When a neutral Te-on-Ge antisite (site 3 of 4) in Cu2GeTe3 in P1 (24-atom cell, from the pure elements) is calculated with LDA, the formation energy is 1.06 eV. We ran LDA on V3Mo2 in R-3m and found that its density of states within about 0.2 eV of the Fermi level is 0.837 states/eV per atom. When Li₂BaGeO₄(100) in No. 121 (8.1 Å film) is calculated with GW (G₀W₀@r2SCAN), the calculated smallest direct gap is 5.493 eV. We ran HISS on CaCu₂O₃ in No. 59 and found that its density of states within about 0.4 eV of the Fermi level is 0.174 states/eV per atom. We ran r2SCAN on Ta_Sc (next to 8 Ag) in Sc₅RhAg₄ in No. 123 (1 in 20) and found that its lattice constant a is 3.332 Å, its lattice constant c is 17.21 Å, its mean distance from the doped site to its 8 nearest neighbours is 2.833 Å and its change in volume per atom is -0.545 %. When ScCuSe₂ in No. 156 is calculated with PBEsol, the elastic constant C44 is 25.64 GPa, the Poisson's ratio (Hill average) is 0.327, the longitudinal speed of sound in a polycrystal is 4.729 km/s, the transverse speed of sound in a polycrystal is 2.398 km/s and the elastic Debye temperature is 293.7 K. We ran PBEsol on LaPdGa in No. 189 and found that its density of states within about 0.4 eV of the Fermi level is 0.610 states/eV per atom. When Fr₂NiCl₆ in No. 225 is calculated with HISS+SOC, the calculated band gap is 2.63 eV.